Simulation summary

| crystal | case | method | remark | minimum harmonic wavenumber among the band's modes [1/cm] | harmonic wavenumber of the highest mode in the band [1/cm] |
|---|---|---|---|---|---|
| α-cristobalite SiO2(101) with 4.9 single silanols per nm² | band of the antisymmetric N-C stretch of CH3 bonded to N (the higher in wavenumber of 2 such; 2 modes per cell) at the reacting site after the step O-H* + HfCp(NMe2)3 → O-Hf(NMe2)3* + CpH, 1.6 nm² cell | r²SCAN+rVV10 | such values missed their lab check in r2SCAN+rVV10; the product may have lower forms | 1167 | 1174 |